Crystal & Symmetry & System & Theory & Remark & Result \\
\hline
cubic ZrAl3 & Pm-3m, #221 & random distribution of Al on the Zr sublattice, concentration 23% on the zirconium sublattice, 5.8 per 100 sites overall, frozen ions, orientationally averaged & LDA + Kubo-Greenwood on PBEsol geometries & not checked against measurements & residual resistivity 60.2 μΩ cm; residual resistivity per defect concentration 10 μΩ cm per % of sites \\
non-crystalline InGaZnO4 formed by cooling at 3 kelvin per picosecond & - & Zn atom (neighbours O at 1.95, 1.99, 2.03 and 2.04 Å; nearest metal Zn at 2.95 Å; 2.43 Å from the defect) at interstitial H (charge +1; as a hydroxyl; nearest metals Ga at 2.3 Å, Zn at 2.4 Å, Zn at 2.5 Å, Ga at 2.6 Å and Zn at 3.2 Å) & r2SCAN & such values missed their lab check; a learned potential made the glass; the sign means little, as η is near 1 & quadrupole coupling C_Q of ⁶⁷Zn -16.9 MHz; field-gradient asymmetry η 0.89 \\
α-cristobalite SiO2(101) slab with single (Q3) silanols at a coverage of 4.9 nm⁻² & - & N atom (in C4H12N2Si; bonded to 2 C and Si; N-C 1.45 Å, N-Si 1.69 Å) of the adsorbed product of the step O-SiH(NMe2)2* + H → O-SiH(NMe2)(NMeCH2)* + H2 (earlier: SiH(NMe2)3 binds at O-H and loses NMe2 as HNMe2), coverage 0.61 × 10¹⁴ cm⁻² & r²SCAN+rVV10 & the product may have lower forms & height above the adsorbate-free surface's top heavy atom 1.8 Å \\
O-precovered Ru(0001) (0.25 ML, hcp sites, 2×2) & - & S atom (in OS; bonded to O, and to 2 Ru of the surface) of reacted SOCl2 (split into OS (on Ru) and 2 × Cl (on Ru)), coverage 0.99 × 10¹⁴ cm⁻² & r²SCAN+rVV10 & other products may be lower & bond length S-O 1.59 Å; shortest bond length S-Ru (to the surface) 2.29 Å; longest bond length S-Ru (to the surface) 2.30 Å; height above the adsorbate-free surface's top heavy atom 0.8 Å \\
Ge (Fd-3m) with In on 3.12% of the Ge sites (1.4×10²¹ cm⁻³) & - & periodic array of neutral dopants, at the undoped r2SCAN lattice, no spin-orbit coupling, conduction band edge taken at L & LAK on r²SCAN geometries & not checked against measurements & band velocity relative to the undoped band's (corrected for the array's band folding, at the Fermi surface) 1; spectral weight kept by the unfolded band (at the Fermi surface) 78 %; share of the band on In (at the Fermi surface) 8.1 %; share of the band on the replaced atom before doping (at the Fermi surface) 3.1 % \\
decomposition of adsorbed Al(iPr-amd)(C2H5)2 to adsorbed Al(C2H5)2 and adsorbed N,N'-diisopropylacetamidinate on the CoAl(110) surface terminated by both aluminum and cobalt & - & iPr-amd: N,N'-diisopropylacetamidinate & RPBE//rev-vdW-DF2 & the top lies below the separated reactants or products & energy of the transition state relative to the gas-phase reactant 1.31 eV \\
regular Hf-O bond near the a-HfO2/a-InGa3Zn2O8 interface & - & 1.6 Å into the amorphous HfO2 from interface 2, total charge 0, reaction: Hf-O + HF → Hf-F + H-O & r²SCAN+rVV10 & one path at one site in one model; a doubtful saddle; no saddle lies above both ends; more than one step, with one saddle converged; not checked against measurements & energy of the transition state relative to the neutral site alone and HF in the gas 0.36 eV \\
hexagonal SnAl5Ba5 & P-6m2, #187 & at the r2SCAN equilibrium geometry & HSE06 & - & ballistic conductance per area (across the (0001) plane) 0.111 ×10¹⁵ S/m²; ballistic conductance per area (across the (10-10) plane) 0.144 ×10¹⁵ S/m²; ballistic conductance per area (across the (11-20) plane) 0.151 ×10¹⁵ S/m²; ballistic conductance per area (across the (10-11) plane) 0.152 ×10¹⁵ S/m² \\
a-Si3N4 surface bearing 4.3 NH2 groups and 4.3 NH groups per nm² & - & bis(ethylbenzene)molybdenum adsorbed on a full inhibitor layer of acetylacetone (enol) (bound by Hacac + NH2* → C5H7O2* + NH3; 3.4 per nm²), less one molecule per cell,, 1.16 nm² surface unit cell, gas-phase pressure of 10 Pa & transition-state theory on optB88-vdW//r²SCAN+rVV10 & not checked against measurements; crowded by its periodic images; one patch of a glass that a learned potential made; the slab has a lower form; with estimated vibrations & log10 of the equilibrium fractional coverage by the intact molecule, ignoring reactions (250 °C) -3.1 \\
As dangling bond (backed by two Ga and one As) near the interface of Al2O3 on As-terminated GaAs(001) & - & 1.2 Å inside GaAs from interface 2, where its bottom As-terminated (001) surface meets Al2O3 & HISS & one site in one model; shallow levels aren't counted & stable charge across the gap of GaAs -1 e \\
SiH4 on hydroxylated α-Al2O3 (1-102) with 4.1 on-top OH and 4.1 bridging OH groups per nm² & - & adsorbed as the whole molecule, 0.82 per square nanometre & r²SCAN+rVV10 & - & deformation energy of the surface 0.12 eV; deformation energy of the adsorbate 0.02 eV; interaction energy of the deformed adsorbate and surface -0.68 eV; nonlocal dispersion term of the adsorption energy -0.21 eV; zero-point energy change on adsorption 0.09 eV; highest harmonic wavenumber of the adsorbate 2269 cm-1 \\
Mo2N & I41/amd & Ag migration by the vacancy mechanism, on Mo's site, paired with a vacancy of Mo & PBEsol on r²SCAN geometries & not checked against measurements; the host's order may not be its lowest; the perfect host can distort, which makes this less sure; activation energies built on it missed their lab check & migration barrier (in all three dimensions) 3.48 eV; top of the highest hop in which the guest moves (above the lowest guest-vacancy pair) 1.41 eV \\